{"formula": "corundum (Al2O3)", "case": "Mg substitutional on Al neighboring interstitial H, charge +1, spin 1/2, about C1 symmetry, nucleus: Al with 6 O at 1.85 to 1.95 Å, 1.92 Å from the atom with the most spin", "xc": "DD-PBE0 on HSE06 geometries", "remark": "this charge is never the stable one; the isotropic part lacks core polarization", "²⁷Al isotropic hyperfine coupling constant [MHz]": -17.1, "²⁷Al anisotropic hyperfine constant b (A∥ = a + 2b) [MHz]": 1.08}
{"formula": "AlN", "case": "O substitutional on N neighboring a vacant Al site, charge 0, spin 1, about Cs symmetry, nucleus: Al with 4 N at 1.87 to 1.89 Å, 1.87 Å from the atom with the most spin, mean of 2 alike, the lower in isotropic coupling's size of 2 such", "xc": "DD-PBE0 on HSE06 geometries", "remark": "the isotropic part lacks core polarization", "²⁷Al isotropic hyperfine coupling constant [MHz]": -13.3, "²⁷Al anisotropic hyperfine constant b (A∥ = a + 2b) [MHz]": 0.46}